Calculated properties

Ta₂Be₃Al intermetallic (space group P6₃/mmc), (20-21) facet
functional: DFT-r2SCAN
surface energy σ: 2.74 J m-2

cesium barium iodide CsBaI₃ (space group Pnma), (101) facet
functional: r2SCAN+rVV10
remark: perhaps lowered by a distortion
surface energy σ: 0.27 J m-2